DFT results

Compound, Space group, Method, Width of the hyperbolic region [eV], avg. Im ε_inter for λ from 800 to 2500 nm
Ge1 Ni6 Zn5, "Cmmm, no. 65", r2SCAN, 0.00, 18